Simulation summary

We ran r2SCAN+rVV10 on the (10-10) facet of hexagonal Th5Bi3 intermetallic [#193] (outermost layer Bi, subsurface Th) and found that its electron work function is 3.7 eV. We ran r2SCAN+rVV10 on the (0001) facet of rhombohedral potassium cadmium arsenide KCd4As3 [#166] (outermost layer half a plane of K, subsurface As) and found that its electron work function is 1.6 eV. When the (001) facet of orthorhombic lanthanum gold selenide La5AuSe4 [#71] (outermost layer half a plane of LaSe, subsurface LaAu) is calculated with r2SCAN+rVV10, the electron work function is 2.8 eV. When the (110) facet of tetragonal MgZrNi2Bi2 intermetallic [#122] (outermost layer MgZrNi2Bi2, subsurface MgZrNi2Bi2) is calculated with r²SCAN, the electron work function is 3.9 eV.